DFT results

TASK run on an In vacancy near the interface of Al2O3 on cation-terminated In0.5Ga0.5As(001), 6.4 Å into the In0.5Ga0.5As from interface 2, the lower cation-terminated (001) face of In0.5Ga0.5As against Al2O3, at a site bonded to 4 As (remark: one site in one model; a metastable level in HSE06; the defect moves or rebonds away from this site; the same calculation in HSE06 missed its lab check) finished: Fermi level position above the In0.5Ga0.5As VBM where the stable charge state changes between +3 and +2 = 0.41 eV, Fermi level position above the In0.5Ga0.5As VBM where the stable charge state changes between +1 and 0 = 0.62 eV